{"formula": "tetragonal MgCdZn2Te4", "sg": "I-42m", "xc": "strained cells' levels (r²SCAN, without spin-orbit coupling)", "deformation potential constant E1 for electrons [eV]": 5.3}
{"formula": "cubic In3AlSb4", "sg": "P-43m", "xc": "G0W0 with spin-orbit coupling", "calculated electronic band gap [eV]": 0.60}